DFT results

Ge1 Pd1 in R3̄m by HSE06 → calculated Eg 0.0 eV